{"compound": "HoMn3N3", "space_group": "Cm, #8", "method": "r²SCAN", "remark": "4f moments left out", "magnetic moment per atom [μB per atom]": 0.00}
{"compound": "AcLaNi2O6", "space_group": "R32, #155", "method": "r²SCAN", "magnetic moment per atom [μB per atom]": 0.20}
{"compound": "chromium(VI) oxide", "space_group": "Ama2, #40", "method": "r²SCAN", "magnetic moment per atom [μB per atom]": 0.00}
{"compound": "BaGeRh2Sn", "space_group": "I4mm, #107", "method": "r²SCAN", "magnetic moment per atom [μB per atom]": 0.00}
{"compound": "Al3B6Mo4Sc2", "space_group": "R-3m, #166", "method": "GGA-PBE", "magnetic moment per atom [μB per atom]": 0.00}
{"compound": "Cl6Cs2V", "space_group": "I4/mmm, #139", "method": "r2SCAN+rVV10", "remark": "the magnetic order is undecided", "magnetic moment per atom [μB per atom]": 0.00}
{"compound": "C5H8N2Cl2", "space_group": "Cmcm, #63", "method": "r2SCAN+D4", "magnetic moment per atom [μB per atom]": 0.00}
{"compound": "magnesium aluminum oxide", "space_group": "Pmma, #51", "method": "r²SCAN", "magnetic moment per atom [μB per atom]": 0.00}
{"compound": "HfBeSi", "space_group": "P63/mmc", "method": "r²SCAN", "magnetic moment per atom [μB per atom]": 0.00}
{"compound": "AgCaP", "space_group": "P-62m, #189", "method": "r2SCAN+rVV10", "magnetic moment per atom [μB per atom]": 0.00}
{"compound": "Tl2Pb2Te3", "space_group": "I-4", "method": "DFT-LDA", "magnetic moment per atom [μB per atom]": 0.00}
{"compound": "PdO2", "space_group": "P-3m1", "method": "vdW-DF-cx", "magnetic moment per atom [μB per atom]": 0.00}
{"compound": "AuPd3S4", "space_group": "P42/m, #84", "method": "r²SCAN", "magnetic moment per atom [μB per atom]": 0.00}
{"compound": "AlSc2Zr", "space_group": "I4/mmm, #139", "method": "r²SCAN", "magnetic moment per atom [μB per atom]": 0.00}
{"compound": "Ba2PbPoO6", "space_group": "C2/m", "method": "HSE", "magnetic moment per atom [μB per atom]": 0.00}
{"compound": "CoCs2O3", "space_group": "Cmcm, #63", "method": "r2SCAN+rVV10", "magnetic moment per atom [μB per atom]": 0.00}